Calculated properties

CaWO$_{4}$ (C2/c), W-site Ti, 1 in 4 / TASK / calculated widest gap near the Fermi level: 4.013 eV / calculated gap between filled and empty levels: 0.427 eV
A15 Cr$_{3}$Ge, Cr-site W, 1 in 24 / GAM (remark: doubtful: it includes the strain energy of another functional's geometry) / substitution energy: 0.54 eV